[Boltzmann equation in r2SCAN] Ba4HfAs4 (P-43n), temperature: 300: directionally averaged lattice thermal conductivity κ_L at 300 K from the r2SCAN phonon BTE = 0.93 W/m-K, lattice thermal conductivity along the least conductive direction at 300 K (BTE, r2SCAN) = 0.93 W/m-K, lattice thermal conductivity anisotropy ratio κ_max/κ_min at 300 K (BTE, r2SCAN) = 1.00, mean relative phonon linewidth at 300 K (r2SCAN) = 2.6 %, relative coherence contribution to the lattice thermal conductivity at 300 K (r2SCAN) = 26 %
[Boltzmann equation in r2SCAN] Na6Cd9TiSn2O18 (C2), temperature: 300: directionally averaged lattice thermal conductivity κ_L at 300 K from the r2SCAN phonon BTE = 1.83 W/m-K, lattice thermal conductivity along the least conductive direction at 300 K (BTE, r2SCAN) = 1.35 W/m-K, lattice thermal conductivity anisotropy ratio κ_max/κ_min at 300 K (BTE, r2SCAN) = 1.59, mean phonon Γ/ω at 300 K (r2SCAN BTE) = 3.96 %, coherence fraction κ_C/(κ_P + κ_C) at 300 K from r2SCAN BTE calculations = 31.83 %
[Boltzmann equation in r2SCAN+rVV10] Li5SrMgBi3 (R3m), temperature: 300 (remark: relaxed again to a volume 9% larger than its try's): directionally averaged lattice thermal conductivity κ_L at 300 K from the r2SCAN phonon BTE = 1.62 W/m-K, lattice thermal conductivity along the least conductive direction at 300 K (BTE, r2SCAN) = 1.25 W/m-K, lattice thermal conductivity anisotropy ratio κ_max/κ_min at 300 K (BTE, r2SCAN) = 1.45, mean phonon Γ/ω at 300 K (r2SCAN BTE) = 5.23 %, coherence fraction κ_C/(κ_P + κ_C) at 300 K from r2SCAN BTE calculations = 12.44 %
[Boltzmann equation in r2SCAN+rVV10] KBa2AlTe4 (Pnma), temperature: 300: directionally averaged lattice thermal conductivity κ_L at 300 K from the r2SCAN phonon BTE = 0.36 W/m-K, lattice thermal conductivity along the least conductive direction at 300 K (BTE, r2SCAN) = 0.33 W/m-K, lattice thermal conductivity anisotropy ratio κ_max/κ_min at 300 K (BTE, r2SCAN) = 1.19, mean fractional phonon linewidth ⟨Γ/ω⟩ at T = 300 K from vdW-corrected r²SCAN = 4.6 %, off-diagonal share of the phonon thermal conductivity at 300 K (r2SCAN including dispersion interactions) = 44 %
[Boltzmann equation in r2SCAN+rVV10] Cs2CdGeSe4 (C2/c), temperature: 300: directionally averaged lattice thermal conductivity κ_L at 300 K from the r2SCAN phonon BTE = 0.28 W/m-K, lattice thermal conductivity along the least conductive direction at 300 K (BTE, r2SCAN) = 0.26 W/m-K, lattice thermal conductivity anisotropy ratio κ_max/κ_min at 300 K (BTE, r2SCAN) = 1.19, mean fractional phonon linewidth ⟨Γ/ω⟩ at T = 300 K from vdW-corrected r²SCAN = 5.1 %, off-diagonal share of the phonon thermal conductivity at 300 K (r2SCAN including dispersion interactions) = 46 %
[Boltzmann equation in r2SCAN+rVV10] ordered CdSe1.5S0.5 (P2_1), temperature: 300: directionally averaged lattice thermal conductivity κ_L at 300 K from the r2SCAN phonon BTE = 1.64 W/m-K, lattice thermal conductivity along the least conductive direction at 300 K (BTE, r2SCAN) = 1.59 W/m-K, lattice thermal conductivity anisotropy ratio κ_max/κ_min at 300 K (BTE, r2SCAN) = 1.08, mean phonon Γ/ω at 300 K (r2SCAN BTE) = 3.91 %, coherence fraction κ_C/(κ_P + κ_C) at 300 K from r2SCAN BTE calculations = 12.92 %
[Boltzmann equation in r2SCAN] MgHfS3 (R3c), temperature: 300: directionally averaged lattice thermal conductivity κ_L at 300 K from the r2SCAN phonon BTE = 3.63 W/m-K, r2SCAN phonon thermal conductivity κ_ph in the direction of poorest heat conduction at 300 K = 3.30 W/m-K, lattice thermal conductivity anisotropy ratio κ_max/κ_min at 300 K (BTE, r2SCAN) = 1.33, mean phonon Γ/ω at 300 K (r2SCAN BTE) = 2.49 %, coherence fraction κ_C/(κ_P + κ_C) at 300 K from r2SCAN BTE calculations = 6.36 %
[Boltzmann equation in r2SCAN+rVV10] Pb2HfSe4 (Pbam), temperature: 300: directionally averaged lattice thermal conductivity κ_L at 300 K from the r2SCAN phonon BTE = 0.88 W/m-K, lattice thermal conductivity along the least conductive direction at 300 K (BTE, r2SCAN) = 0.64 W/m-K, lattice thermal conductivity anisotropy ratio κ_max/κ_min at 300 K (BTE, r2SCAN) = 2.12, mean phonon Γ/ω at 300 K (r2SCAN BTE) = 4.15 %, coherence fraction κ_C/(κ_P + κ_C) at 300 K from r2SCAN BTE calculations = 16.13 %